Computed values

B3 MgTe(110), 16.1 Å slab by SevenNet-l3i5+D3(BJ) (machine-learned potential) => γ_surf 0.45 J m⁻²
TiSiC2 [P63mc] by MACE-MPA-0 (machine-learned potential) => bulk modulus B 167 GPa
In3Al2P3As2 [R3m], (11-20) surface, 4.1 Å film by PET-MAD-S 1.6 (machine-learned potential) => γ_surf 0.57 J m⁻²
TiHfGe2Si2 [F222] by DFT-r2SCAN => unit cell dimension a 5.014 Å, b lattice parameter 8.620 Å, cell length c 8.824 Å, theoretical density 7.450 g/cc, average nearest-neighbor distance 2.623 Å, mean separation ⟨d⟩ between hafnium and its 10 closest neighbors 2.794 Å
Ag2F(10-10) [P-3m1], 12.5 Å slab by DFT (LDA) => average nearest-neighbor distance 2.335 Å, film thickness measured between the outermost atomic centers 11.25 Å, minimum nearest-neighbour distance 2.290 Å
AlWZrC [P-6m2], Ta_Zr, 1 of 8 replaced by DFT-PBE (remark: doubtful: it includes the strain energy of another functional's geometry) => substitution energy 0.28 eV
LaSi2NbO8 [I-4m2] by DFT-PBE (remark: doubtful) => orientationally averaged effective hole mass (harmonic average) 1.381 m_e
Sn2Ge3Si3 [P1], neutral V_Si (site 3 of 3), supercell size: 32 atoms by DFT-PBE => mean radial displacement of the defect's first coordination shell (positive outward) -0.342 Å, maximum host-atom displacement 1.100 Å
RhRu(11-20) [P-6m2], 4.0 Å slab by PET-MAD-S 1.6 (machine-learned potential) => γ_surf 2.91 J m⁻²
AuS [P63mc] by SevenNet-0 (machine-learned potential) => formation energy 0.07 eV atom⁻¹
Sn4MgSe3Te2 [Cm] by DFT-PBEsol (remark: doubtful: it includes the strain energy of another functional's geometry) => formation energy -0.47 eV atom⁻¹
Bi3SbSe2Te4 [Pm], sheet, 2 layers by HSE06@PBE (remark: doubtful) => ionisation energy 5.03 eV